With hybrid DFT (HSE06), we obtain for the Mg-Nb-Cu compound MgNbCu4 (space group F-43m) a density of states within about 0.2 eV of the Fermi energy of 0.587 states/eV per atom, a modulus of rigidity (Hill average) of 51.29 GPa, a VRH Young's modulus of 135.4 GPa, an elastic tensor component C11 of 172.8 GPa, an elastic tensor component C12 of 102.0 GPa and an elastic tensor component C44 of 65.77 GPa.
Calculations on the tin indium oxide Sn3InO (space group Pm-3m) (-1% biaxial strain in the (001) plane) with GAM yield a density of states within about 0.2 eV of the Fermi energy of 0.401 states/eV per atom, a total energy per atom referenced to zero strain of 1.953 meV/atom and a mean in-plane normal stress in the tension-positive convention of -1.062 GPa.
Calculations on Mn2B2Si (space group Cmmm) (-0.8% biaxial strain in the (001) plane) with DFT (LDA) yield a density of states within about 0.2 eV of the Fermi energy of 0.510 states/eV per atom.
Calculations on Y2ZnNi3 (space group R-3m) with HISS+SOC yield a density of states within about 0.2 eV of the Fermi energy of 0.427 states/eV per atom.
With DFT (r2SCAN), we obtain for the barium germanide BaGe2 (space group P-3m1) (on the lattice of BaSi2) a density of states within about 0.2 eV of the Fermi energy of 0.108 states/eV per atom.
Calculations on the Ba-La compound BaLa (space group P-3m1) (on the lattice of BaSr) with HSE03+SOC yield a density of states within about 0.2 eV of the Fermi energy of 1.727 states/eV per atom.
Calculations on InSn2 (space group C2/m) with r2SCAN+D3(BJ)-ATM yield a density of states within about 0.2 eV of the Fermi energy of 0.496 states/eV per atom and an avg. Fermi velocity vF of 11.46 10⁵ m/s.
Calculations on the Sc-Nb-Ru compound ScNb2Ru3 (space group P4/mmm) with rev-vdW-DF2 (remark: doubtful) yield a density of states within about 0.2 eV of the Fermi energy of 0.744 states/eV per atom.
With DFT-PBEsol, we obtain for MoRuNiAl (space group F-43m) a density of states within about 0.2 eV of the Fermi energy of 1.144 states/eV per atom, an avg. Fermi velocity vF of 2.114 10⁵ m/s, a spin polarisation in the vicinity of the Fermi level of -34.93 % and a largest local spin magnetic moment μ_spin of 0.495 μB.
Calculations on the Sr-Zn compound SrZn3 (space group R-3m) with DFT-PBEsol yield a density of states within about 0.2 eV of the Fermi energy of 0.487 states/eV per atom, an avg. Fermi velocity vF of 6.638 10⁵ m/s, a modulus of rigidity (Hill average) of 24.34 GPa, a VRH Young's modulus of 62.34 GPa, an elastic tensor component C11 of 118.1 GPa and an elastic tensor component C12 of 33.86 GPa.
With DFT (r2SCAN), we obtain for the sodium aluminum silicide NaAlSi (space group P-6m2) a density of states within about 0.2 eV of the Fermi energy of 0.199 states/eV per atom and an avg. Fermi velocity vF of 4.566 10⁵ m/s.
Calculations on the La-Ni-Zn compound La2NiZn (space group Fm-3m) with HISS yield a density of states within about 0.2 eV of the Fermi energy of 0.565 states/eV per atom and an avg. Fermi velocity vF of 5.254 10⁵ m/s.